First-principles data

Ag2BeSiS4 (I-4, tetragonal)
functional: PET-OMAD-S (machine-learned potential)
compression modulus: 76 GPa

ordered InP$_{0.4}$As$_{0.6}$ (Cm), at 3 GPa
functional: GGA-PBEsol
V/N: 25.8 Å^3/atom

MgZn3Se2STe (Cm)
functional: PBEsol+D3
remark: doubtful: it includes the strain energy of another functional's geometry
formation enthalpy: -0.72 eV atom⁻¹

ZnTlAsSe (R3m)
functional: PET-OMat-S (machine-learned potential)
lowest q = 0 optical phonon frequency ν$_{opt}$ (minus sign if imaginary): 35.49 cm-1
Tr(κ$_{L}$)/3 at 300 K: 2.826 W/(m K)
lattice contribution to the thermal conductivity normal to the c axis at 300 K: 2.839 W/(m K)
phonon thermal conductivity along the c-axis at 300 K: 2.799 W/(m K)
isotropic average of the lattice thermal conductivity tensor at 300 K in the absence of isotopic disorder: 2.840 W/(m K)